Simulation summary

* low-density non-crystalline InGaZnO4 (mass density 4.75 g/cm³), O atom (neighbours Ga at 1.84 Å (which has 4 O), Ga at 1.89 Å (4 O), In at 2.31 Å (4 O); 3.07 Å from the defect) at an O vacancy (charge +1; the missing O was bonded to 2 In, 1 Ga and 1 Zn; nearest metals Ga at 1.9 Å, Zn at 2.4 Å, In at 2.7 Å, In at 2.8 Å and Zn at 3.4 Å): r²SCAN (remark: not checked against measurements; a learned potential made the glass; this form is never the stable one in HSE06) ¹⁷O isotropic hyperfine coupling constant -64.1 MHz, smallest-magnitude principal value of the ¹⁷O hyperfine tensor -48.9 MHz, oxygen-17 principal hyperfine parameter A of intermediate magnitude -49.2 MHz, principal value of A(¹⁷O) with the largest magnitude -94.1 MHz